Simulation summary

[r2SCAN+rVV10] tetragonal (P42/nmc) HfO2 with Mg on 3.12% of the cation sites and compensating vacancies on 1.56% of the O sites, clamped to the polar phase's (111) plane at +3% biaxial strain, in its own lowest orientation, one quasi-random Hf31MgO63 cell (remark: not checked against measurements; the tetragonal cell is distorted, and is tetragonal only on average): smallest pseudocubic lattice constant = 5.087 angstrom, pseudocubic lattice parameter bpc, with apc ≤ bpc ≤ cpc = 5.096 angstrom, maximum pseudocubic lattice parameter = 5.238 angstrom
[r2SCAN-D4//ωB97X-D3(BJ)] dissociative electron attachment to gas-phase HfS2 yielding HfS⁻ + S (remark: not checked against measurements): 0 K thermochemical limit for the reaction = 3.57 eV
[r2SCAN meta-GGA] In2O3 in the amorphous phase, O atom (bonded to 4 In at 2.08 to 2.25 Å), non-defective cell, melt-quench realization 4 (remark: such values missed their lab check; a learned potential made the glass): ¹⁷O quadrupolar coupling constant C_Q = -2.35 MHz, quadrupolar asymmetry = 0.40
[DFT (PBEsol)] tungsten silicide (WSi2) in I4/mmm, No. 139, C11b crystal, (110)[1-11] shear loading, hydrostatic confining pressure held at 4 GPa, other stresses relaxed, stress and strain exclude the hydrostatic preload: Cauchy shear stress at 21% shear strain = 29.4 GPa, Cauchy shear stress at 24.5% shear strain = 30.1 GPa, Cauchy shear stress at 28% shear strain = 29.2 GPa
[RPBE//rev-vdW-DF2] dissociation step *Al(CH3)Cl → *AlCl + *CH3 on the (111) facet of Al3Sc terminated by both Al and Sc: forward activation barrier from the adsorbed reactant = 1.19 eV
[r2SCAN-D4//rev-vdW-DF2] the sublimation 1/2 Ga2(C2H4S2)2(Me)2(s) → GaC3H7S2(g) (C2H4S2 has SMILES [S-]CC[S-]), molecular crystal, space group P-1, 1 formula unit per primitive cell (remark: the same calculation in rev-vdW-DF2 missed its lab check on differences between like compounds; a free molecule has an imaginary mode): energy of sublimation in the static-lattice approximation = 131.4 kJ/mol, subl. enthalpy (298 K) = 125.8 kJ/mol
[r2SCAN+rVV10//rev-vdW-DF2] CF2CCHCCF adsorbed on the Al-terminated θ-CuAl2(001) surface (remark: the same calculation in rev-vdW-DF2 missed its lab check): adsorbate binding energy (negative = attractive) = -4.76 eV, formation energy relative to HF(g), CH4(g) and H2(g) = 9.08 eV
[r2SCAN+rVV10] clean Cu(111) surface, reaction [C4H6O2]H* + RuO4 → [C4H6O2]ORuO2(OH)* at a full inhibitor layer of butanoic acid (bound by nPrCOOH → C4H7O2* + ½ H2; 6.1 per nm²), simulation cell cross-section 1.48 nm² (remark: not checked against measurements; an unconfirmed saddle; the adsorbed precursor is ionized, so this holds only at about one per cell): activation energy Ea referenced to the adsorbed state = 1.37 eV
[DFT (PBEsol)] titanium disilicide (TiSi2) in Fddd, No. 70, randomly distributed substitutional Ti on Si sites, 4% of Si sites, equivalent to 2.9 per 100 total lattice sites: typical Ti–Ti NN distance = 3.11 angstrom, typical dNN(Ti→Si) = 2.54 angstrom, typical Si–Si NN distance = 2.52 angstrom
[r2SCAN meta-GGA] Si in Fd-3m, in uniaxial strain normal to (100), lateral lattice held: longitudinal elastic constant CL in the small-strain limit = 169 GPa
[HSE06+D3(BJ)//r2SCAN+rVV10] a 4-atom Cu cluster on bare rutile TiO2(110), lowest form found, unreacted with the surface (remark: the same calculation in r2SCAN+rVV10 missed its lab check; the program warned about an electronic state; depends on the slab's thickness): Eb = [n E_adatom/slab − E_cluster/slab − (n − 1) E_slab]/n = 0.79 eV
[r2SCAN+rVV10//PBE0-D3(BJ)] gas-phase reaction SiI3N(C(CH3)(NCH(CH3)2))(CH(CH3)2) → CH3CH(CH3)NC(CH3)NC(CH3)CH3 + SiHI3 (remark: not checked against measurements): reaction enthalpy at 298 K = 166.8 kJ/mol
[HSE06 (relaxed in HSE06)] substitutional nitrogen impurity (N_O) in amorphous In-Ga-Zn-O of composition In:Ga:Zn = 5:1:6, O site, originally CN = 4 with r(O–In) = 1.99, 2.19, 2.20, 2.24 Å (remark: a learned potential made the glass; not checked against measurements, and a related check on crystals missed; one site in one model): ΔE_rxn of O vacancy filling (½N2 reference, charge 0 → -1, EF = EC, negative when favored) = 0.81 eV, ΔE_rxn of O vacancy filling (½N2 reference, charge +2 → -1, EF = EC, negative when favored) = 0.79 eV
[RPBE on rescaled rev-vdW-DF2 geometries] one I atom replacing one Al atom 5.3 Å under the Al-terminated (110) face of Al3Ta (remark: the same calculation in rev-vdW-DF2 missed its lab check on pure metals): I_Al defect formation energy with chemical potentials fixed by gas-phase HI minus ½ H2 for I and the elemental solid for Al = 4.59 eV
[ωB97X-D3(BJ)] gaseous GaBr3(C2H4)⁻, doublet, anion of: tribromo(ethylene)gallium: r(Ga-Br) (center to ligand) = 2.365 angstrom, shortest distance from the central gallium atom to a ligand carbon atom = 2.011 angstrom, center-to-ligand d_max(Ga–C) = 2.863 angstrom, angle between two Ga–Br bonds = 108 degrees, smallest Br-Ga-C2H4 angle = 102 degrees, largest Br-Ga-C2H4 angle = 127 degrees
[scalar-relativistic r2SCAN] isolated Cr⁰–Sb⁰ atom pair, unrestricted formalism, lowest electronic state obtained: difference between the numbers of majority- and minority-spin electrons at 0.8 Å = 1, difference between the numbers of majority- and minority-spin electrons at 0.9 Å = 1, difference between the numbers of majority- and minority-spin electrons at 1.2 Å = 5, difference between the numbers of majority- and minority-spin electrons at 1.3 Å = 5, difference between the numbers of majority- and minority-spin electrons at 1.4 Å = 5, difference between the numbers of majority- and minority-spin electrons at 1.5 Å = 5